Calculated properties

tetragonal CdIn₂Se₄ (cadmium indium selenide) in P4̄2m, applied [110]–[001] shear of +6.75%; DFT (LDA); calculated Eg^dir 0.637 eV; vs expt.: unstrained CdIn2Se4 (α, P-42m): smallest direct gap = 1.65 eV (thermoreflectance)
orthorhombic BaPbHf₂O₆ (barium lead hafnium oxide) in Pmm2, uniaxial ε_[001] = +2.4%, ε⊥ = 0; HSE06@PBE; calculated Eg^dir 5.056 eV
TaVO5 in C2/m; DFT-HSE06; calculated Eg^dir 2.466 eV
Cs3AuS in P63/mmc; DFT-PBEsol; calculated Eg^dir 1.819 eV